DFT results

With LDA, we obtain for the (010) surface of Ge2STe (P21/m) (4.0 Å film) a computed VBM–CBM gap of 0.62 eV.
With r2SCAN, we obtain for the (100) surface of ZrTaSi (P4/nmm) (3.8 Å film) a WF of 3.74 eV.
With PBEsol, we obtain for orthorhombic HgMgSe2 (Pmn21, #31) a bulk modulus B of 48 GPa.
With r2SCAN, we obtain for Co(Cu) in monoclinic Al2Cu2SSe3 (C2, #5) (12.5% Co-doped) a net spin magnetic moment per cell of 2 μB and a maximum local spin moment of 1.804 μB.
Calculations on neutral Va(Ir) (next to 10 Ir and 2 Nb) in cubic Ir7Nb (Fm-3m, #225) (Nb-rich limit, 32-atom supercell) with HSE06 (remark: doubtful: it includes the strain energy of another functional's geometry) yield a ΔE_f of 2.40 eV.
Calculations on rhombohedral Ni3Pt3Co (R3m, #160) with PBEsol yield an E_form of 0.01 eV/atom.
With r2SCAN, we obtain for Sn substituting for Rh in a sheet of RhSbS3 (1 in 8) (remark: doubtful: a missing or small moment may come from starting with too little spin, or none) a computed largest energy gap near the Fermi level of 0.249 eV and a computed HOMO-LUMO gap of 0.000 eV.
Calculations on the orthorhombic Sn2Ta (010) surface (Fddd, #70) (9.8 Å thick layer) with HSE06 yield a density of states N(E) averaged over approximately E_F ± 0.2 eV of 0.454 states/eV per atom.
Calculations on hexagonal VRbBr3 (P63/mmc, #194) with r2SCAN yield a maximum local spin moment of 2.659 μB. In experiments on it, the ordered moment is 1.5 μB (hexagonal, for V, extrapolated to 0 K).
Calculations on Ta(Zn) in wurtzite ZnTe (P63mc, #186) (site fraction 1/18) with PBEsol (remark: doubtful: the moment doesn't fit the electron count, so bands are partly filled on this k-mesh) yield a net spin magnetic moment per cell of 2.75 μB and a maximum local spin moment of 1.437 μB.
Calculations on neutral Ca(i) in tetragonal Ir3Ti2Ca (P4/mmm, #123) (54-atom supercell) with r2SCAN yield a largest displacement magnitude among host-lattice atoms of 0.735 Å.
With rev-vdW-DF2, we obtain for trigonal Cu2IrMg3 (P-3m1, #164) a density of states N(E) averaged over approximately E_F ± 0.4 eV of 0.314 states/eV per atom.